{"formula": "Cu2In5Ti4", "sg": "P2/m", "xc": "DFT-r2SCAN", "mean Ti Bader volume [Å^3]": 12.5, "mean Cu Bader volume [Å^3]": 16.6, "mean In Bader volume [Å^3]": 23.7}
{"formula": "BaCaF7W", "sg": "P21/c", "xc": "r2SCAN+U", "mean Ba Bader volume [Å^3]": 24.6, "mean Ca Bader volume [Å^3]": 11.6, "mean W Bader volume [Å^3]": 13.7, "mean F Bader volume [Å^3]": 14.6}
{"formula": "ordered Hg0.5Cd0.5Se", "sg": "P3m1", "xc": "r2SCAN+rVV10", "mean Hg Bader volume [Å^3]": 27.1, "mean Cd Bader volume [Å^3]": 22.3, "mean Se Bader volume [Å^3]": 32.8}
{"formula": "Ti3VSe8", "sg": "R-3m", "xc": "r2SCAN+rVV10", "mean Ti Bader volume [Å^3]": 9.4, "mean V Bader volume [Å^3]": 9.9, "mean Se Bader volume [Å^3]": 28.6}
{"formula": "As2CuY", "sg": "I4/mmm", "xc": "DFT-r2SCAN", "mean Y Bader volume [Å^3]": 15.0, "mean Cu Bader volume [Å^3]": 13.0, "mean As Bader volume [Å^3]": 23.5}
{"formula": "HoBe3As3", "sg": "R-3", "xc": "DFT-r2SCAN", "mean Ho Bader volume [Å^3]": 15.8, "mean Be Bader volume [Å^3]": 2.7, "mean As Bader volume [Å^3]": 33.4}
{"formula": "Ge2Se6Si", "sg": "C2/c", "xc": "r2SCAN+rVV10", "mean Ge Bader volume [Å^3]": 15.7, "mean Si Bader volume [Å^3]": 8.8, "mean Se Bader volume [Å^3]": 33.3}
{"formula": "PdRh5V3", "sg": "P63/mcm", "xc": "DFT-r2SCAN", "mean V Bader volume [Å^3]": 9.2, "mean Rh Bader volume [Å^3]": 16.1, "mean Pd Bader volume [Å^3]": 15.8}
{"formula": "La2RhGa3", "sg": "Fmmm", "xc": "DFT-r2SCAN", "mean La Bader volume [Å^3]": 23.2, "mean Rh Bader volume [Å^3]": 25.6, "mean Ga Bader volume [Å^3]": 22.6}
{"formula": "C6ClLa2N6O6Rb", "sg": "P63/m", "xc": "DFT-r2SCAN", "mean Rb Bader volume [Å^3]": 27.7, "mean La Bader volume [Å^3]": 18.0, "mean C Bader volume [Å^3]": 4.2, "mean O Bader volume [Å^3]": 13.5, "mean N Bader volume [Å^3]": 13.8, "mean Cl Bader volume [Å^3]": 33.9}
{"formula": "RhSnV6", "sg": "Pm-3", "xc": "DFT-r2SCAN", "mean V Bader volume [Å^3]": 11.9, "mean Rh Bader volume [Å^3]": 20.9, "mean Sn Bader volume [Å^3]": 21.6}
{"formula": "La3OSn2", "sg": "Pnma", "xc": "DFT-r2SCAN", "mean La Bader volume [Å^3]": 25.0, "mean Sn Bader volume [Å^3]": 47.6, "mean O Bader volume [Å^3]": 14.8}
{"formula": "CoNb4S8", "sg": "P63/mmc", "xc": "DFT-r2SCAN", "mean Co Bader volume [Å^3]": 10.4, "mean Nb Bader volume [Å^3]": 12.9, "mean S Bader volume [Å^3]": 21.3}
{"formula": "Ca2Ge3Pt4V", "sg": "P-4m2", "xc": "DFT-r2SCAN", "mean Ca Bader volume [Å^3]": 13.2, "mean V Bader volume [Å^3]": 11.6, "mean Pt Bader volume [Å^3]": 24.1, "mean Ge Bader volume [Å^3]": 16.5}
{"formula": "Rb2Hg7", "sg": "P-3m1", "xc": "DFT-r2SCAN", "mean Rb Bader volume [Å^3]": 28.2, "mean Hg Bader volume [Å^3]": 32.3}
{"formula": "Pd2Sr2Zn", "sg": "Immm", "xc": "DFT-r2SCAN", "mean Sr Bader volume [Å^3]": 20.4, "mean Pd Bader volume [Å^3]": 28.6, "mean Zn Bader volume [Å^3]": 22.1}
{"formula": "Fe3Hf2Ta", "sg": "P4/mmm", "xc": "DFT-r2SCAN", "mean Hf Bader volume [Å^3]": 13.9, "mean Ta Bader volume [Å^3]": 14.9, "mean Fe Bader volume [Å^3]": 15.9}
{"formula": "P2PaPu", "sg": "R-3m", "xc": "DFT-r2SCAN", "mean Pa Bader volume [Å^3]": 20.8, "mean Pu Bader volume [Å^3]": 20.7, "mean P Bader volume [Å^3]": 24.6}
{"formula": "Ru2ScZr2", "sg": "Cmcm", "xc": "DFT-r2SCAN", "mean Sc Bader volume [Å^3]": 10.9, "mean Zr Bader volume [Å^3]": 16.3, "mean Ru Bader volume [Å^3]": 23.8}
{"formula": "LiAg5Br6", "sg": "P3m1", "xc": "r2SCAN+rVV10", "mean Li Bader volume [Å^3]": 4.2, "mean Ag Bader volume [Å^3]": 21.9, "mean Br Bader volume [Å^3]": 34.9}
{"formula": "Ba2O8P2Zn", "sg": "C2/m", "xc": "DFT-r2SCAN", "mean Ba Bader volume [Å^3]": 24.6, "mean Zn Bader volume [Å^3]": 12.9, "mean P Bader volume [Å^3]": 2.8, "mean O Bader volume [Å^3]": 16.4}
{"formula": "ZnAlAsS", "sg": "R3m", "xc": "DFT-r2SCAN", "mean Zn Bader volume [Å^3]": 14.5, "mean Al Bader volume [Å^3]": 6.5, "mean As Bader volume [Å^3]": 35.6, "mean S Bader volume [Å^3]": 28.5}
{"formula": "arsenopyrite-type AsFeSe", "xc": "DFT-r2SCAN", "mean Fe Bader volume [Å^3]": 10.5, "mean As Bader volume [Å^3]": 17.8, "mean Se Bader volume [Å^3]": 18.8}
{"formula": "PtCuZnGa", "sg": "F-43m", "xc": "DFT-r2SCAN", "mean Pt Bader volume [Å^3]": 20.1, "mean Cu Bader volume [Å^3]": 11.9, "mean Zn Bader volume [Å^3]": 10.9, "mean Ga Bader volume [Å^3]": 11.9}
{"formula": "CsTlAgI3", "sg": "P21/m", "xc": "r2SCAN+rVV10", "mean Cs Bader volume [Å^3]": 39.7, "mean Tl Bader volume [Å^3]": 33.1, "mean Ag Bader volume [Å^3]": 23.4, "mean I Bader volume [Å^3]": 50.3}
{"formula": "LaMg3Bi3", "sg": "P63/m", "xc": "r2SCAN+rVV10", "mean La Bader volume [Å^3]": 26.4, "mean Mg Bader volume [Å^3]": 8.5, "mean Bi Bader volume [Å^3]": 59.0}
{"formula": "O12PtY6", "sg": "R-3", "xc": "DFT-r2SCAN", "mean Y Bader volume [Å^3]": 12.4, "mean Pt Bader volume [Å^3]": 11.8, "mean O Bader volume [Å^3]": 14.2}
{"formula": "Bi2Tl", "sg": "P6/mmm", "xc": "r2SCAN+rVV10", "mean Tl Bader volume [Å^3]": 28.9, "mean Bi Bader volume [Å^3]": 32.4}
{"formula": "AlB4Ti", "sg": "Immm", "xc": "DFT-r2SCAN", "mean Ti Bader volume [Å^3]": 8.4, "mean Al Bader volume [Å^3]": 4.2, "mean B Bader volume [Å^3]": 9.6}
{"formula": "Ti3VMn2", "sg": "P4/mmm", "xc": "DFT-r2SCAN", "mean Ti Bader volume [Å^3]": 12.0, "mean V Bader volume [Å^3]": 18.2, "mean Mn Bader volume [Å^3]": 18.6}
{"formula": "Mg2PtSrZn", "sg": "I4mm", "xc": "DFT-r2SCAN", "mean Sr Bader volume [Å^3]": 20.0, "mean Mg Bader volume [Å^3]": 8.7, "mean Pt Bader volume [Å^3]": 42.5, "mean Zn Bader volume [Å^3]": 34.5}
{"formula": "C5H9NO2", "sg": "P212121", "xc": "r2SCAN+rVV10", "mean C Bader volume [Å^3]": 7.5, "mean H Bader volume [Å^3]": 5.6, "mean O Bader volume [Å^3]": 15.6, "mean N Bader volume [Å^3]": 17.6}